| Crystal | System | Functional | Vacuum-referenced highest occupied level of the reacted slab once any volatile product has desorbed [eV] | Energy of the slab's lowest unoccupied state relative to the vacuum level after reaction and removal of any gas-phase product [eV] | Difference in surface-normal dipole per cell, reacted surface without any gaseous product minus the step's starting surface (positive towards the vacuum) [e Å] |
|---|---|---|---|---|---|
| α-cristobalite SiO2(101) surface with 4.9 single silanol groups/nm² | reaction O-Ti(C5Me5)(OMe)2* + H2O → O-Ti(C5Me5)(OH)(OMe)* + MeOH (co-reactant's ligand exchange; following O-H* + Ti(C5Me5)(OMe)3 → O-Ti(C5Me5)(OMe)2* + MeOH; the grafted Ti is bonded to one O of the surface), calculated in a cell of 1.63 square nanometers | r2SCAN+rVV10 | -5.60 | -2.50 | -0.15 |